Computed values

DFT (PBEsol) run on a-SiO2 terminated by OH at an areal density of 4.1 nm⁻², band of the scissor of CH2 bonded to two C (one mode per cell) at the reacting site before the step O-H* + O-Ru(EtCp)* → (O)2Ru* + EtCpH (earlier: Ru(EtCp)(dmpd) binds at O-H and loses dmpd as Hdmpd; dmpd = 2,4-dimethylpentadienyl), cell area 1.5 nm² (remark: not checked against measurements; one small patch, and a learned potential made the glass; rough, from few k-points) finished: infrared intensity per cell, sum of the two in-plane polarizations = 2.0 km/mol
DFT (PBEsol) run on amorphous InGaZnO4 with 6.9 OH per nm², band of the bend of OH bonded to two Zn (mixed with the bend of OH bonded to Ga; the higher in wavenumber of 2 such; one mode per cell) at the reacting site before the step O-SiH3* + H2O → O-SiH2(OH)* + H2 (earlier: SiH3(NiPr2) binds at O-H and loses NiPr2 as HNiPr2), 1.2 nm² cell (remark: not checked against measurements; one small patch, and a learned potential made the glass) finished: per-cell infrared absorption intensity for light polarized normal to the surface = 1.4 km/mol